Simulation summary

Task: estimate the r2SCAN+rVV10 result for the etch step F2(g) → F (on the site's neighbour Si) + F (on the site's own Si), with the surface's Si-Si (the named bond) parted (the first reaction of F2 near the Si-Si chain bond of (*Si)(*SiH)2SiH) on Si(110):H (1 H per top Si) (in-plane cell area of 1.25 nm²) (remark: not checked against measurements).
Answer: relative energy of the product (separated reactants = 0) -6.88 eV

Task: estimate the optB88-vdW//rev-vdW-DF2 result for the elementary step NiCl2* + Al* → AlCl* + NiCl* on Ni(111) (remark: this method puts whole depositions too far uphill).
Answer: ΔE_rxn (species adsorbed separately) -0.45 eV